{"compound": "amorphous ternary oxide containing indium and gallium in a mole ratio of 2 to 1", "system": "O atom (bonded to 4 In at 2.08 to 2.55 Å), pristine, quenched model 1", "method": "HSE06 on r2SCAN geometries", "remark": "such values missed their lab check; a learned potential made the glass", "¹⁷O quadrupolar coupling constant C_Q [MHz]": -1.63}
{"compound": "amorphous phase of InGaZnO4 (270 K/ps quench)", "system": "O atom (bonded to 1 In, 1 Ga and 1 Zn at 1.85 to 2.08 Å), pristine, quenched model 3", "method": "r2SCAN", "remark": "such values missed their lab check; a learned potential made the glass", "¹⁷O quadrupolar coupling constant C_Q [MHz]": 4.36, "quadrupolar asymmetry parameter η_Q": 0.46}
{"compound": "amorphous In-Ga-Zn oxide (In:Ga:Zn = 10:1:1)", "system": "O atom (bonded to 4 In; 3.70 Å from the defect) at an O vacancy (charge +2; the missing O was bonded to 4 In; nearest metals In at 2.2 Å, In at 2.5 Å, In at 2.6 Å, In at 2.6 Å and In at 3.7 Å)", "method": "r2SCAN", "remark": "such values missed their lab check; a learned potential made the glass", "¹⁷O quadrupolar coupling constant C_Q [MHz]": 1.70, "quadrupolar asymmetry parameter η_Q": 0.26}
{"compound": "amorphous ternary oxide containing indium and zinc in a mole ratio of 1 to 2", "system": "O atom (bonded to 3 In and 1 Zn; 3.90 Å from the defect) at interstitial H (charge -1; as a hydroxyl; nearest metals Zn at 2.4 Å, In at 2.4 Å, In at 2.8 Å, Zn at 3.0 Å and In at 3.0 Å)", "method": "HSE06 on r2SCAN geometries", "remark": "such values missed their lab check; a learned potential made the glass; it may ionize in a larger cell; metals trap two of the electrons, and in HSE06 such forms are almost never as stable as charge +1", "¹⁷O quadrupolar coupling constant C_Q [MHz]": -2.79}
{"compound": "amorphous ternary oxide containing indium and zinc in a mole ratio of 5 to 1", "system": "O atom (neighbours In at 2.09 Å (which has 4 O), In at 2.13 Å (4 O), In at 2.26 Å (6 O), In at 2.34 Å (6 O); 2.61 Å from the defect) at an O vacancy (charge +2; the missing O was bonded to 3 In and 1 Zn; nearest metals Zn at 2.5 Å, In at 2.6 Å, In at 2.7 Å, In at 2.7 Å and In at 3.0 Å)", "method": "HSE06 on r2SCAN geometries", "remark": "such values missed their lab check; a learned potential made the glass", "¹⁷O quadrupolar coupling constant C_Q [MHz]": -2.27, "quadrupolar asymmetry parameter η_Q": 0.37}
{"compound": "amorphous In-Ga-Zn-O (In:Ga:Zn = 4:1:1)", "system": "O atom (bonded to 3 In and 1 Zn at 1.94 to 2.28 Å), pristine, quenched model 3", "method": "LAK on r2SCAN geometries", "remark": "such values missed their lab check; a learned potential made the glass", "¹⁷O quadrupolar coupling constant C_Q [MHz]": 3.36}
{"compound": "amorphous ternary oxide containing indium and gallium in a mole ratio of 1 to 1", "system": "O atom (bonded to 3 In and 1 Ga; 3.19 Å from the defect) at an O vacancy (charge 0; the missing O was bonded to 4 In; nearest metals In at 1.7 Å, In at 2.1 Å, In at 2.5 Å, In at 2.6 Å and Ga at 3.8 Å)", "method": "r2SCAN", "remark": "such values missed their lab check; a learned potential made the glass; includes a lasting rearrangement of the glass", "¹⁷O quadrupolar coupling constant C_Q [MHz]": 2.77, "quadrupolar asymmetry parameter η_Q": 0.26}
{"compound": "amorphous In-Ga-Zn-O (In:Ga:Zn = 1:1:4)", "system": "O atom (bonded to 1 In, 1 Ga and 1 Zn; 3.22 Å from the defect) at interstitial H (charge +1; as a hydroxyl; nearest metals Zn at 2.5 Å, Zn at 2.5 Å, In at 2.6 Å, Zn at 2.7 Å and In at 2.7 Å)", "method": "r2SCAN", "remark": "such values missed their lab check; a learned potential made the glass; includes a lasting rearrangement of the glass", "¹⁷O quadrupolar coupling constant C_Q [MHz]": 5.19, "quadrupolar asymmetry parameter η_Q": 0.66}
{"compound": "amorphous In-Ga-Zn-O (In:Ga:Zn = 3:1:2)", "system": "O atom (bonded to 3 In and 1 Zn; 2.52 Å from the defect) at an O vacancy (charge +2; the missing O was bonded to 3 In and 1 Ga; nearest metals Ga at 2.2 Å, In at 2.3 Å, In at 2.4 Å, In at 2.5 Å and Zn at 3.2 Å)", "method": "LAK on r2SCAN geometries", "remark": "such values missed their lab check; a learned potential made the glass", "¹⁷O quadrupolar coupling constant C_Q [MHz]": 1.96}
{"compound": "amorphous In-Ga-Zn-O (In:Ga:Zn = 4:2:3)", "system": "O atom (bonded to 1 In and 3 Zn at 2.00 to 2.21 Å), pristine, quenched model 2", "method": "LAK on r2SCAN geometries", "remark": "such values missed their lab check; a learned potential made the glass", "¹⁷O quadrupolar coupling constant C_Q [MHz]": -3.06}
{"compound": "amorphous In-Ga-Zn oxide (In:Ga:Zn = 3:1:1)", "system": "O atom (bonded to 3 In and 1 Zn; 3.28 Å from the defect) at an O vacancy holding one H (charge +1; as H on metal; the missing O was bonded to 3 In; nearest metals In at 2.0 Å, In at 2.1 Å, In at 2.2 Å, In at 3.2 Å and Ga at 3.6 Å)", "method": "LAK on r2SCAN geometries", "remark": "such values missed their lab check; a learned potential made the glass", "¹⁷O quadrupolar coupling constant C_Q [MHz]": 3.28}
{"compound": "amorphous Ga2O3", "system": "O atom (bonded to 3 Ga; 2.04 Å from the defect) at interstitial H (charge -1; as a hydroxyl; nearest metals Ga at 2.5 Å, Ga at 2.5 Å, Ga at 2.6 Å, Ga at 2.7 Å and Ga at 2.7 Å)", "method": "LAK on r2SCAN geometries", "remark": "such values missed their lab check; a learned potential made the glass; metals trap two of the electrons, and in HSE06 such forms are almost never as stable as charge +1; includes a lasting rearrangement of the glass", "¹⁷O quadrupolar coupling constant C_Q [MHz]": 5.15}
{"compound": "amorphous ternary oxide containing indium and zinc in a mole ratio of 1 to 3", "system": "O atom (bonded to 2 In and 2 Zn; 3.01 Å from the defect) at an O vacancy holding two H (charge 0; as two H on metals; the missing O was bonded to 1 In and 3 Zn; nearest metals Zn at 2.1 Å, Zn at 2.1 Å, Zn at 2.3 Å, In at 2.3 Å and Zn at 3.2 Å)", "method": "LAK on r2SCAN geometries", "remark": "such values missed their lab check; a learned potential made the glass", "¹⁷O quadrupolar coupling constant C_Q [MHz]": 3.35}
{"compound": "amorphous In-Ga-Zn-O (In:Ga:Zn = 1:3:2)", "system": "O atom (bonded to 2 Ga and 1 Zn; 2.59 Å from the defect) at an O vacancy holding one H (charge +1; as H on metal; the missing O was bonded to 1 In and 3 Ga; nearest metals Ga at 1.6 Å, Ga at 2.3 Å, In at 2.4 Å, Ga at 2.5 Å and Ga at 3.1 Å)", "method": "r2SCAN", "remark": "such values missed their lab check; a learned potential made the glass; the sign means little, as η is near 1", "¹⁷O quadrupolar coupling constant C_Q [MHz]": -5.58, "quadrupolar asymmetry parameter η_Q": 0.91}
{"compound": "amorphous In-Ga-Zn oxide (In:Ga:Zn = 1:1:2)", "system": "O atom (bonded to 1 Ga and 2 Zn; to 1 In, 1 Ga and 2 Zn without the defect; 3.22 Å from the defect) at an O vacancy (charge 0; the missing O was bonded to 3 In and 1 Zn; nearest metals In at 1.8 Å, Zn at 1.8 Å, In at 2.2 Å, In at 2.9 Å and Zn at 3.7 Å)", "method": "HSE06 on r2SCAN geometries", "remark": "such values missed their lab check; a learned potential made the glass", "¹⁷O quadrupolar coupling constant C_Q [MHz]": 3.42}
{"compound": "amorphous ternary oxide containing indium and zinc in a mole ratio of 1 to 1", "system": "O atom (bonded to 3 In and 1 Zn; to 1 In and 3 Zn without the defect; 1.48 Å from the defect) at interstitial H (charge -1; as a hydroxyl; nearest metals Zn at 2.0 Å, In at 2.4 Å, In at 2.7 Å, In at 2.7 Å and In at 3.0 Å)", "method": "LAK on r2SCAN geometries", "remark": "such values missed their lab check; a learned potential made the glass; metals trap two of the electrons, and in HSE06 such forms are almost never as stable as charge +1", "¹⁷O quadrupolar coupling constant C_Q [MHz]": 3.13}
{"compound": "amorphous Ga-Zn oxide (Ga:Zn = 5:1)", "system": "O atom (bonded to 3 Ga; 3.98 Å from the defect) at interstitial H (charge +1; as a hydroxyl; nearest metals Ga at 2.3 Å, Ga at 2.4 Å, Zn at 2.4 Å, Ga at 2.7 Å and Ga at 2.8 Å)", "method": "r2SCAN", "remark": "such values missed their lab check; a learned potential made the glass", "¹⁷O quadrupolar coupling constant C_Q [MHz]": 5.61, "quadrupolar asymmetry parameter η_Q": 0.41}
{"compound": "amorphous In-Ga-Zn-O (In:Ga:Zn = 5:1:3)", "system": "O atom (bonded to 2 In, 1 Ga and 1 Zn at 1.96 to 2.53 Å), pristine, quenched model 4", "method": "r2SCAN with semicore states", "remark": "such values missed their lab check; a learned potential made the glass; the sign means little, as η is near 1", "¹⁷O quadrupolar coupling constant C_Q [MHz]": 2.68}
{"compound": "amorphous In-Ga-Zn-O (In:Ga:Zn = 5:1:6)", "system": "O atom (bonded to 1 In and 3 Zn at 1.90 to 2.17 Å), pristine, quenched model 4", "method": "r2SCAN with semicore states", "remark": "such values missed their lab check; a learned potential made the glass", "¹⁷O quadrupolar coupling constant C_Q [MHz]": 1.90}
{"compound": "amorphous In-Zn oxide (In:Zn = 2:1)", "system": "O atom (bonded to 3 In and 1 Zn at 1.99 to 2.37 Å), defect-free, quenched sample 1", "method": "r2SCAN", "remark": "such values missed their lab check; a learned potential made the glass", "¹⁷O quadrupolar coupling constant C_Q [MHz]": -1.76, "quadrupolar asymmetry parameter η_Q": 0.35}
{"compound": "amorphous ternary oxide containing gallium and zinc in a mole ratio of 1 to 2", "system": "O atom (bonded to 2 Ga and 1 Zn; 2.92 Å from the defect) at an O vacancy holding two H (charge 0; as two H on metals; the missing O was bonded to 2 Ga and 1 Zn; nearest metals Ga at 1.8 Å, Zn at 2.0 Å, Zn at 2.5 Å, Zn at 2.6 Å and Zn at 3.5 Å)", "method": "r2SCAN", "remark": "such values missed their lab check; a learned potential made the glass; includes a lasting rearrangement of the glass", "¹⁷O quadrupolar coupling constant C_Q [MHz]": 5.26, "quadrupolar asymmetry parameter η_Q": 0.44}
{"compound": "amorphous In-Ga-Zn-O (In:Ga:Zn = 3:2:1)", "system": "O atom (bonded to 3 In and 1 Zn; 3.59 Å from the defect) at interstitial H (charge +1; as a hydroxyl; nearest metals Zn at 2.4 Å, Ga at 2.5 Å, In at 2.6 Å, In at 2.9 Å and Ga at 3.0 Å)", "method": "HSE06 on r2SCAN geometries", "remark": "such values missed their lab check; a learned potential made the glass", "¹⁷O quadrupolar coupling constant C_Q [MHz]": 3.59}
{"compound": "amorphous In-Ga-Zn-O (In:Ga:Zn = 1:3:6)", "system": "O atom (bonded to 2 Ga and 1 Zn at 1.82 to 2.04 Å) (the higher in coupling of 2 such), pristine, quenched model 1", "method": "LAK on r2SCAN geometries", "remark": "such values missed their lab check; a learned potential made the glass", "¹⁷O quadrupolar coupling constant C_Q [MHz]": 5.15}
{"compound": "In2O3 (amorphous)", "system": "O atom (bonded to 3 In at 1.99 to 2.11 Å), pristine, quenched model 3", "method": "r2SCAN", "remark": "such values missed their lab check; a learned potential made the glass", "¹⁷O quadrupolar coupling constant C_Q [MHz]": 5.04, "quadrupolar asymmetry parameter η_Q": 0.45}
{"compound": "amorphous ternary oxide containing indium and gallium in a mole ratio of 3 to 1", "system": "O atom (bonded to 2 In and 1 Ga; 3.17 Å from the defect) at interstitial H (charge -1; as H on metal; nearest metals In at 1.9 Å, In at 2.0 Å, In at 3.2 Å, In at 3.4 Å and In at 3.5 Å)", "method": "r2SCAN", "remark": "such values missed their lab check; a learned potential made the glass; usually not the lowest form at this charge", "¹⁷O quadrupolar coupling constant C_Q [MHz]": 4.95, "quadrupolar asymmetry parameter η_Q": 0.82}
{"compound": "amorphous In-Ga-Zn-O (In:Ga:Zn = 2:1:1)", "system": "O atom (bonded to 2 In and 1 Ga at 1.83 to 2.10 Å), pristine, quenched model 7", "method": "LAK on r2SCAN geometries", "remark": "such values missed their lab check; a learned potential made the glass", "¹⁷O quadrupolar coupling constant C_Q [MHz]": 4.22}